Task: estimate the r2SCAN+rVV10 result for a P63/mmc Tm(0001)/P-3m1 Sm2O2Se(01-11) junction.
Answer: shortest distance across 2.14 Å and interface dipole 0.77 eV

Task: estimate the r2SCAN+rVV10 result for a Fm-3m LaMg3(110)/F-43m AlP(110) junction.
Answer: shortest distance across 2.68 Å and interface dipole -0.97 eV

Task: estimate the r2SCAN+rVV10 result for a Cmcm Pd3S(110)/I-42d AgInS2(101) junction.
Answer: shortest distance across 2.29 Å and interface dipole -0.43 eV

Q: What does r2SCAN+rVV10 give for I4/mmm In(101) on Cccm SrGa2Te4(010)?
A: The shortest distance across is 3.25 Å and the interface dipole is 0.63 eV.